Computed values

Formula  Space group  Case  Functional  Remark  Result
one Ti atom on free-standing monolayer 1H-WS2 with two neighbouring S vacancies in the upper face  -  -  HSE06+rVV10 on r2SCAN+rVV10 geometries  not checked against measurements  barrier to pass through the sheet from where it lands (from above) 4.08 eV; barrier to pass through the sheet from where it lands (from below) 2.07 eV
ZnTe (zinc telluride)  F-43m  P substituting for Te at an intrinsic stacking fault (ISF) on (111), defect charge of -1  r2SCAN meta-GGA  not checked against measurements  segregation energy (on the site nearest the fault plane, negative if bound, from the side of the polar fault on which the guest's energy is lower) 0.049 eV; segregation energy (on the lowest site near the fault, negative if bound, from the side of the polar fault on which the guest's energy is lower) 0.027 eV
Ba3Zr2O7 (Ruddlesden-Popper)  -  stress-free, space group Cmcm, the ideal Ruddlesden-Popper cell's axes a ≤ b, single domain at 0 K and fixed strain  DFT (PBEsol)  functionals give different space groups  mean static permittivity 43.4; static permittivity along a 52.1; static permittivity along b 52.1; static permittivity along c 25.9
Ru  P63/mmc  As on Ru's site at the coherent twin boundary on (10-12)  PBEsol on r2SCAN geometries  not checked against measurements; the reference site may not be converged  segregation energy (on the tighter site in the fault plane, negative if bound) -1.071 eV
4H-SiC  P63mc  B on Si's site next to interstitial F, in its lowest form at each charge  DD-r2SCAN  not checked against measurements  lowest principal value of the elastic dipole (positive if it expands the crystal) (charge 0) -6.4 eV; middle principal value of the elastic dipole (positive if it expands the crystal) (charge 0) -4.4 eV; highest principal value of the elastic dipole (positive if it expands the crystal) (charge 0) 28.0 eV
adsorbed CH4 on Al/Co-terminated CoAl(110)  -  -  optB88-vdW//rev-vdW-DF2  the same calculation in rev-vdW-DF2 missed its lab check  adsorption energy (negative if bound) -0.15 eV
gas-phase reaction BBr3 + NH3 → BBr2(NH2) + HBr  -  -  ωB97M-V//PBE0-D3(BJ)  not checked against measurements  reaction enthalpy at 298 K -69.5 kJ/mol; Gibbs energy of reaction at 298 K and 1 bar -69 kJ/mol; Gibbs energy of reaction at 500 K and 1 bar -70 kJ/mol; Gibbs energy of reaction at 700 K and 1 bar -70 kJ/mol
otherwise clean Si(001)-2×1  -  reaction SiH2Cl* → SiH2* + Cl* (decomposition of an adsorbed fragment; the group's Cl moves to a surface Si atom that is three or more bonds from its site, and its Si atom bonds to a surface Si atom that is two bonds from its site) at the two atoms of one dimer (Ge-SiH2Cl and Ge-Cl), 2.36 nm² cell  RPBE//r2SCAN+rVV10  not checked against measurements  reaction energy (to the product, at the best site found) -0.67 eV
SiO2(101) (α-cristobalite, 4.9 F/nm²)  -  etch step (*O)3SiF + HF(g) + HF(g) → (*O)2SiF2 + *OH + HF(g) (HF breaking the Si-O back bond, with a second HF as the proton's relay), simulation box with 1.63 nm² in-plane area  r2SCAN+rVV10  -  lower bound on the transition state's imaginary frequency 605 cm-1
reaction SnHI3(g) + e⁻ → SnHI2⁻(g) + I(g)  -  -  B2GP-PLYP-D3(BJ)//ωB97X-D3(BJ)  not checked against measurements  thermochemical threshold energy at 0 K -0.81 eV
dimer-reconstructed Si(100)-(2×1) surface with each dimer atom capped by one F  -  etch step (*Ge)2SiF2 → the surface without it + SiF2(g) (SiF2 leaving; once the site has reacted with 1 F2; Ge in place of two of the site's Si neighbours), periodic surface cell, 1.18 nm² in area  RPBE//r2SCAN+rVV10  not checked against measurements  reaction energy (to the adsorbed products, before desorption) 1.62 eV
ordered inverse spinel zinc orthostannate  P4_122  substitutional Pb impurity at the Zn site (Pb_Zn), Wyckoff position 4c, coordinated by 4 O at an average distance of 1.99 Å  r2SCAN meta-GGA  -  unpaired electrons (charge +2) 0.0; unpaired electrons (charge +1) 1; unpaired electrons (charge 0) 0.0; local moment on the Pb atom (charge +1, in its PAW sphere) 0.19 μB